Calculated properties

crystal & symmetry & functional & shortest Y–Ru distance [angstrom] & shortest Sr–Y distance [angstrom] \\
\hline
RuY₃Sr & Pmma, #51 & r2SCAN & 2.72 & 3.83 \\